Computed values

Rb2Li3Mn3O8 (C222) | r²SCAN+U | mean atomic volume: 18 Å³/atom
ArFe2F6 (Fd-3m) | r²SCAN+rVV10 | density: 3.22 g/cc | energy above the convex hull of competing phases: 27 meV per atom | cohesive energy of the solid: 4.02 eV atom⁻¹
sodium bisulphate (NaHSO4) (P1, #1) | r2SCAN | r2SCAN-calculated ε_inf: 2.27
LuBiCl6 (Pmn21) | r²SCAN+rVV10 | mean atomic volume: 24 Å³/atom
Na5ScO2F4 (P-3m1, #164) | HSE06 | calculated band gap: 6.1 eV
MgFe2TeCl4 (C2, #5) | r²SCAN+U | ΔE_f: -1.2 eV atom⁻¹
V2O5 (Cm), no spin | r2SCAN | ΔE_f: -2.4 eV atom⁻¹; vs experiment: V2O5 (Pmmn): formation enthalpy = -380 kcal/mol (298 K)
CaNpF6 (Pmn21, #31) | r2SCAN | calculated band gap: 1.5 eV